First-principles data

Q: What does HSE06 hybrid DFT give for Sc2CdCs4Cl12 [R-3m] (+2.25% [11-20]/[1-100] shear strain) (remark: doubtful)?
A: The hole effective mass (harmonic mean over directions) is 1.998 m_e.